DFT (r2SCAN) predicts that BeAlAsTe (space group P3m1) has a net moment of 0.00 μB per atom.

DFT (r2SCAN) predicts that NaSr$_{2}$Ge$_{2}$ (space group P4/mbm) has a net moment of 0.00 μB per atom.

hybrid DFT (HSE06) gives Cs$_{3}$Rb$_{5}$(SeH)$_{4}$I$_{4}$ (space group R3m) a theoretical band gap of 4.17 eV.

r2SCAN+rVV10 gives the LiAlGe$_{6}$(12-1) surface (space group P-1) a surface energy of 1.15 J/m².

r2SCAN+rVV10 gives MgSn$_{2}$F$_{6}$ (space group Pmn2$_{1}$) a shear modulus of 23 GPa and a Young's modulus of 56 GPa.

r2SCAN+U gives Pb4HfMo3O15 (space group P21) a shear modulus of 23 GPa and a Young's modulus of 57 GPa.

r2SCAN+rVV10 predicts that Tl3AsS3 (space group R3m) has a shear modulus of 10 GPa and a Young's modulus of 26 GPa.

DFT (r2SCAN) gives indium(III) tungstate (In$_{2}$W$_{3}$O$_{12}$) (space group Pm) an electronic permittivity of 2.55, a lowest optical vibration at Γ of 39 cm⁻¹ and a highest vibration at Γ, with the longitudinal shift of 1049 cm⁻¹.

phonons alone in r2SCAN, at 300 K gives V$_{9}$CN$_{8}$ (space group P-6m2) (spin-orbit: if heavy) a phonon-limited resistivity at 300 K of 25.53 μΩ cm and a mean free path of electrons at 300 K in r2SCAN, with any correction for spin-orbit coupling of 9.8 nm.

DFT (r2SCAN) predicts that Rh3Ga3Ge4 (space group Im-3m) has a width of the hyperbolic range of photon energy of 0.00 eV, a chroma C* of 5, a lightness L* of 71, a redness a* of 3, a yellowness b* of -4 and a least plasma energy over polarisations of 3.45 eV.

DFT (r2SCAN) gives Li$_{2}$PdSc$_{4}$Si$_{8}$O$_{24}$ (space group P-1) a density of 3.24 g/cm³, an energy above competing phases of 56 meV/atom and a cohesive energy of 6.34 eV/atom.

r2SCAN+U predicts that Cs$_{2}$NiO$_{3}$ (space group Cmcm) has an energy of formation of -1.10 eV per atom.

DFT (r2SCAN) gives TiMo$_{7}$ (space group P4/mmm) a volume of 15.6 Å³ per atom.

DFT (r2SCAN) predicts that RhSnSbO$_{6}$ (space group Pc) has a volume of 11.3 Å³ per atom.

DFT (r2SCAN) predicts that KFe$_{2}$Te$_{2}$ (space group Cmmm) has a shear modulus of 16 GPa and a Young's modulus of 42 GPa.

r2SCAN+rVV10 predicts that the (001) surface of CuAsTe (space group C2/c) has a surface energy of 0.47 J/m².

DFT (r2SCAN) gives Nb$_{2}$BN (space group Cmcm) (spin-orbit: if heavy) a logarithmic mean energy of the phonons that couple in r2SCAN, with any correction for spin-orbit coupling of 24.7 meV, a London penetration depth without defects in r2SCAN, with any correction for spin-orbit coupling of 52 nm, a coherence length without defects in r2SCAN, with any correction for spin-orbit coupling of 149 nm, a spread of the superconducting gap over the Fermi surface in r2SCAN, with any correction for spin-orbit coupling of 233 % and a product of λ and the phonons' mean square energy in r2SCAN, with any correction for spin-orbit coupling of 726 meV².

hybrid DFT (HSE06) predicts that thortveitite-type scandium pyrosilicate has a net moment of 0.00 μB per atom.

DFT (r2SCAN) predicts that the CoGa$_{4}$Al(211) surface (space group I4/mcm) (no spin) has a work function of 4.32 eV.

rev-vdW-DF2 predicts that KSnS$_{2}$ (space group P6$_{3}$/mmc) has a net moment of 0.00 μB per atom.

r2SCAN+rVV10 gives Ga$_{3}$Hf$_{4}$N$_{4}$Cl$_{4}$ (space group P-1) a volume of 18.1 Å³ per atom.

r2SCAN, from the Fermi surface predicts that titanium(II) chloride (TiCl$_{2}$) (space group P-3m1) has a mean plasma frequency in r2SCAN of 3.56 eV.

r2SCAN, from the optical spectrum gives ScAl18N17 (space group P3m1) a plasma energy of the free electrons of 2.50 eV.

r2SCAN+rVV10 predicts that TlLuTe$_{2}$ (space group R-3m) has a net moment of 0.00 μB per atom.